| Formula | Case | Method | Remark | Result |
|---|---|---|---|---|
| amorphous In-Ga oxide (In:Ga = 1:2) | O atom (bonded to 3 Ga; 2.59 Å from the defect) at interstitial H (charge -1; as a hydroxyl; nearest metals Ga at 2.4 Å, Ga at 2.5 Å, Ga at 2.6 Å, Ga at 2.6 Å and In at 2.8 Å) | HSE06 on r²SCAN geometries | such values missed their lab check; a learned potential made the glass; metals trap two of the electrons, and in HSE06 such forms are almost never as stable as charge +1; includes a lasting rearrangement of the glass | ¹⁷O quadrupole coupling constant (C_Q) 5.68 MHz |
| transition state of the gas-phase ligand exchange Co(Me-amd)2 + SiH2Cl2 → Co(Me-amd)Cl + SiH2ClN(C(CH3)(NCH3))(CH3) | quartet path, step 2 of 2; Me-amd: N,N'-dimethylacetamidinate | ωB97X-D3(BJ) | - | r_Si–N (bond formed during the reaction) 1.84 Å; Si–N Mayer BO (bond made in the reaction) 0.84 |